Computed values

Q: What does r2SCAN give for CeSn3O8 in Pm-3m (remark: doubtful: the cell and its end members may not have kept one structure)?
A: The enthalpy of mixing ΔH_mix from the Fm-3m end members CeO2 and SnO2 is 100.9 meV per atom.